stannite-type Cu2CdGeTe4; r²SCAN+rVV10; density 6.06 g/cm³; energy above competing phases 13 meV/atom; cohesive energy 3.16 eV/atom; vs lab value: density = 6.12 g/cm³ (stannite, 300 K, X-ray)
hexagonal Co3 Si1 Ta2 (space group P6_3/mmc, No. 194); r2SCAN; volume 12.5 Å³/atom
monoclinic Mo1 N3 Y1 (space group C2/c, No. 15); HSE06 with spin-orbit coupling where it matters, at 300 K; density-of-states mass of the electrons in HSE06 2.73 mₑ
tetragonal Ba3 Sn2(101) slab (space group P4/mbm, No. 127); r²SCAN+rVV10; surface energy 0.61 J/m2
monoclinic B1 In3 O6 (space group Cm, No. 8); r2SCAN; volume 12.1 Å³/atom
tetragonal Fe7 Ni5(100) slab (space group P4/mmm, No. 123); r2SCAN; surface energy 2.54 J/m2
orthorhombic O3 Rb2 Sn2 (space group Pnma, No. 62); r²SCAN+rVV10; lattice thermal conductivity in its best direction at 300 K by the Boltzmann equation in r2SCAN 1.96 W/(m K)
orthorhombic Na2 O6 Si2 Zn1 (space group Fdd2, No. 43); HSE06; net moment 0.00 μB/atom
ZnSnAsP (space group I212121); PBEsol, with the gap widened to HSE06's; electronic permittivity with the gap widened to HSE06's 11.3; static permittivity with the gap widened to HSE06's 13.6
orthorhombic Ca1 Ir1 Mg4 (space group Cmcm, No. 63); r2SCAN; volume 23.1 Å³/atom
orthorhombic N3 P1 Si1 (space group Pmn2_1, No. 31), element: P; GIPAW in r²SCAN-L, on the structure from r²SCAN; shift of ³¹P -22 ppm; largest span of ³¹P's shielding 110 ppm
α-cadmium sulphate(010) slab (space group Pmn2_1, No. 31); r2SCAN; surface energy 0.44 J/m2
monoclinic F1 Mo1 O4 Sm1 (space group P2_1/c, No. 14); HSE06; energy of formation -2.89 eV/atom
monoclinic Bi3 S6 Y1(10-1) slab (space group P2_1/m, No. 11); r²SCAN+rVV10; surface energy 0.41 J/m2
Cr2TiO5 (space group Cmcm), (010) surface; r²SCAN+U; surface energy 1.23 J/m2
tetragonal Be1 Sb2 Si1 (space group I-42d, No. 122); HSE06; calculated least direct gap 1.35 eV
trigonal N3 Sc1 Y2 (space group P-3m1, No. 164); perturbation theory (r²SCAN); electronic permittivity, as AMSET was given it 9.9
cubic Mg3 O4 Zn1 (space group Pm-3m, No. 221); r²SCAN's bands fitted to HSE06's (with spin-orbit coupling); band gap of the bands used, in HSE06 with spin-orbit coupling 4.25 eV
monoclinic Ni1 Pd3 Si4 (space group P2_1/m, No. 11); r²SCAN, intrinsic part, bands filled at 300 K; spin Hall conductivity in r2SCAN with the spin along its own flow 80 ħ/e S/cm; spin Hall conductivity in r2SCAN 40 ħ/e S/cm
tetragonal Cu1 Eu1 F1 Te1 (space group P4/nmm, No. 129); r2SCAN (remark: the magnetic order is undecided); largest atomic moment 6.76 μB; magnetisation 1.01 T; lead of parallel spins over the best other order 0.0 meV per magnetic atom
monoclinic Ba2 O3 Pb1 (space group P2_1/c, No. 14); HSE06; energy of formation -2.11 eV/atom
inverse spinel nickel ferrite (space group Imma, No. 74), gap: G0W0, wavelength: 248, period: 100, width: 30, height: 150; r²SCAN with the gap of VASP's G0W0@r²SCAN, with independent particles; film's refractive index n at 248 nm 1.88; film's extinction coefficient k at 248 nm 1.35
La2Pd15Ag2 (space group R-3m); r2SCAN; phonon-limited resistivity at 300 K along the best direction in r2SCAN, with any correction for spin-orbit coupling 55.34 μΩ cm
rhombohedral O6 Rh1 Sc1 Sr3 (space group R-3c, No. 167); r²SCAN+rVV10; density 5.70 g/cm³; energy above competing phases -58 meV/atom; cohesive energy 5.89 eV/atom